First-principles data

Task: estimate the HSE06 at r²SCAN's lattice result for the N_O–Ca_Hf center in m-hafnium dioxide (charge state 0, 3-fold coordinated O site, C1 symmetry).
Answer: bond length N-O (at the defect) 1.361 Å